According to DD-PBE0 on HSE06 geometries, a boron–carbon defect pair (B_Si–C_Si) in 4H-silicon carbide (4H polytype, charge 0, spin 1/2, on the quasi-cubic site of Si and the quasi-cubic site of Si, about C1 symmetry, nucleus: Si with 4 C at 1.87 to 1.90 Å, 1.9 Å from the atom with the most spin) (remark: the isotropic part lacks core polarization) has an isotropic ²⁹Si hyperfine coupling a of 30.2 MHz and an axial ²⁹Si hyperfine coupling b (A∥ = a + 2b) of 0.57 MHz. According to DD-PBE0 on HSE06 geometries, Cl on Si's site in diamond cubic Si [Fd-3m] (charge 0, spin 1/2, about C1 symmetry, nucleus: Si with 3 Si at 2.30 to 2.31 Å, 4.35 Å from the atom with the most spin) (remark: may be spin-contaminated; rough, as it's sensitive to the k-mesh; the isotropic part lacks core polarization) has an isotropic ²⁹Si hyperfine coupling a of -127 MHz and an axial ²⁹Si hyperfine coupling b (A∥ = a + 2b) of -39.2 MHz. At the HSE level, a silver substitutional on silicon in beta-silicon nitride (charge +1, spin 2, about Cs symmetry, nucleus: Si with 4 N at 1.71 to 1.76 Å, 1.76 Å from the atom with the most spin, the lower in axial coupling's size of 2 such) (remark: the ground state is unsure; the isotropic part lacks core polarization) shows an isotropic ²⁹Si hyperfine coupling a of 7.38 MHz and an axial ²⁹Si hyperfine coupling b (A∥ = a + 2b) of -0.20 MHz.